formula & symmetry & functional & result \\
\hline
tetragonal CrNi14Ta & P4/mmm, no. 123 & r²SCAN & magnitude of the Cr quadrupole coupling constant 5.64 MHz; highest nuclear quadrupole resonance frequency of chromium 2.82 MHz \\
C4H8Br4STe & P-1 & r2SCAN+rVV10 & hull distance 19 meV/atom; cohesive energy E_c 3.63 eV per atom; density 3.09 g/cc; spin-orbit-corrected formation energy per atom -0.233 eV per atom \\